| crystal | system | theory | remark | result |
|---|---|---|---|---|
| O_i in low-density a-InGaZnO₄ (ρ = 4.75 g/cm³) | at a site where it rests at charge 0 as a peroxide ion, with O bonded to Ga at 1.86 Å, and O bonded to Zn at 1.97 Å, In at 2.14 Å, Fermi level at the conduction band minimum, against ½O2 | HISS | a learned potential made the glass; not checked against measurements, and a related check on crystals missed; one site in one model | formation energy in charge state 0 0.85 eV; formation energy in charge state -2 -1.62 eV |
| gas-phase dissociative electron attachment e⁻ + Ta(NEt)H3 → TaH3 + NEt⁻ | - | r2SCAN-D4//ωB97X-D3(BJ) | not checked against measurements | 0 K thermochemical limit for the reaction 6.14 eV |
| amorphous Si₃N₄ film surface with NH₂ and NH site densities of 4.3 and 4.3 nm⁻², respectively | methanesulfonic acid adsorbed, surface cell area 1.16 nm² | transition-state theory on HSE06-D3(BJ)//r2SCAN+rVV10 | not checked against measurements; one patch of a glass that a learned potential made; the slab has a lower form | kB T² d ln k_des/dT for molecular desorption at 250 °C 1.12 eV; log10 of the rate constant for non-dissociative desorption in s⁻¹ at 150 °C 4.1; log10 of the rate constant for non-dissociative desorption in s⁻¹ at 250 °C 6.7; log10 of the rate constant for non-dissociative desorption in s⁻¹ at 350 °C 8.4; log10 of the rate constant for non-dissociative desorption in s⁻¹ at 450 °C 9.6 |
| aqueous conversion of [Cu(S2O3)(H2O)3] (square pyramidal, doublet, ligand bound by 1 S and 1 sulfuryl O) to [Cu(S2O3)(H2O)5] (octahedral, doublet, ligand bound by 1 S) | balanced by liquid water; ligand, in any protonation state: thiosulfate | LC-ωPBE-D3(BJ)/SMD//B3LYP-D4 with no outer waters | not checked against measurements | ΔG⦵ at 25 °C 28.0 kJ mol⁻¹ |